Computed values

freestanding (001)-oriented ZrO2 thin film 5 cation layers thick, cut from the ferroelectric orthorhombic Pca2_1 phase, polar axis c, bare, faces named by its polarization as cut by r²SCAN+rVV10 (remark: not checked against measurements; the film left that phase as it relaxed, and what it became depends on the search) → ⟨dM–O⟩ for μ_2-O at the positive polar surface 2.04 Å, ⟨q_Bader⟩ of O_2c at the positive polar surface -1.27 e, ⟨dM–O⟩ for μ_3-O at the positive polar surface 2.07 Å, ⟨q_Bader⟩ of O_3c at the positive polar surface -1.29 e, ⟨dM–O⟩ for μ_4-O at the positive polar surface 2.26 Å, ⟨q_Bader⟩ of O_4c at the positive polar surface -1.37 e
unsupported 6-cation-layer slab model of the brookite TiO2 (001) surface, indexed on a 9.2 × 5.4 × 5.1 Å cell, bare by r²SCAN+rVV10 (remark: not checked against measurements) → average bond length d_avg of surface O coordinated to 2 metal atoms 1.83 Å, mean net Bader charge of surface O coordinated to 2 metal atoms -1.12 e
unsupported 2-cation-layer HfO2 (001) slab cleaved from the centrosymmetric orthorhombic Pbcn phase, indexed on a 4.9 × 5.7 × 5.2 Å cell, bare by r²SCAN+rVV10 (remark: not checked against measurements; the film left that phase as it relaxed, and what it became depends on the search) → average bond length d_avg of surface O coordinated to 2 metal atoms 2.03 Å, mean net Bader charge of surface O coordinated to 2 metal atoms -1.30 e, average bond length d_avg of surface O coordinated to 3 metal atoms 2.05 Å, mean net Bader charge of surface O coordinated to 3 metal atoms -1.29 e
freestanding Hf0.5Zr0.5O2 membrane with (011) faces and 3 cation layers, derived from the monoclinic P21/c polymorph, Hf and Zr in alternate planes, bare by r²SCAN+rVV10 (remark: not checked against measurements) → mean M–(μ_2-O) bond distance on the face with the higher vacuum energy level 1.99 Å, average Bader charge of O bonded to 2 cations at the surface with the higher vacuum level -1.24 e, mean M–(μ_3-O) bond distance on the face with the higher vacuum energy level 2.12 Å, average Bader charge of O bonded to 3 cations at the surface with the higher vacuum level -1.32 e
a free-standing (001) film of 4 cation layers cut from α-PbO2-type (Pbcn) SnO2, indexed on a 4.7 × 5.7 × 5.2 Å cell, bare by r²SCAN+rVV10 (remark: not checked against measurements; it may have no barrier to the lower form; only metastable) → mean M–(μ_2-O) bond distance on the face with the higher vacuum energy level 1.98 Å, average Bader charge of O bonded to 2 cations at the surface with the higher vacuum level -1.19 e, mean M–(μ_3-O) bond distance on the face with the higher vacuum energy level 2.13 Å, average Bader charge of O bonded to 3 cations at the surface with the higher vacuum level -1.27 e
unsupported (001) nanosheet of 8 cation layers taken from the θ polymorph of Al2O3 (C2/m), indexed on a 11.8 × 2.9 × 5.6 Å cell, bare by r²SCAN+rVV10 (remark: not checked against measurements) → average bond length d_avg of surface O coordinated to 2 metal atoms 1.66 Å, mean net Bader charge of surface O coordinated to 2 metal atoms -1.61 e, average bond length d_avg of surface O coordinated to 3 metal atoms 1.86 Å, mean net Bader charge of surface O coordinated to 3 metal atoms -1.66 e, average bond length d_avg of surface O coordinated to 4 metal atoms 1.98 Å, mean net Bader charge of surface O coordinated to 4 metal atoms -1.68 e
free-standing (001) nanosheet of β-Ga2O3 (C2/m) containing 8 layers of cations, indexed on a 12.2 × 3.0 × 5.8 Å cell, bare by r²SCAN+rVV10 (remark: not checked against measurements) → average bond length d_avg of surface O coordinated to 2 metal atoms 1.76 Å, mean net Bader charge of surface O coordinated to 2 metal atoms -1.22 e, average bond length d_avg of surface O coordinated to 3 metal atoms 1.94 Å, mean net Bader charge of surface O coordinated to 3 metal atoms -1.25 e, average bond length d_avg of surface O coordinated to 4 metal atoms 2.06 Å, mean net Bader charge of surface O coordinated to 4 metal atoms -1.30 e
substrate-free GeO2 film (tetragonal rutile, P42/mnm) with (110) orientation and 4 layers of cations, 2×1 cell, with 1 H2O taken up on each face per 36 Å² cell by r²SCAN+rVV10 (remark: not checked against measurements) → average bond length d_avg of surface O coordinated to 2 metal atoms 1.80 Å, mean net Bader charge of surface O coordinated to 2 metal atoms -1.23 e, average bond length d_avg of surface O coordinated to 3 metal atoms 1.90 Å, mean net Bader charge of surface O coordinated to 3 metal atoms -1.28 e, mean OH–cation bond distance for surface OH with 1 cation neighbour 1.83 Å, average Bader charge of surface OH bonded to 1 cation -0.64 e